Computed values

Formula & Symmetry & System & Functional & Binding energy of one added F atom [eV] & Volume that one added F atom takes up [Å³] & Change of the cell's net moment with one F atom added [μB] \\
\hline
WC-type VN & - & F$_{i}$ center & DFT-PBEsol & -2.14 & 10.5 & 0.00 \\
Pd7SnP2 & I4/mmm & interstitial F & DFT (r2SCAN) & 1.20 & 5.6 & 0.00 \\
calcium copper phosphide CaCu$_4$P$_2$ & P4$_2$/mnm & F$_{i}$ center & DFT (r2SCAN) & 1.69 & 13.4 & 0.00 \\
hafnium tantalum nitride Hf$_4$TaN$_4$ & I4/m & F$_{i}$ center & DFT (r2SCAN) & 1.97 & 6.4 & 0.00 \\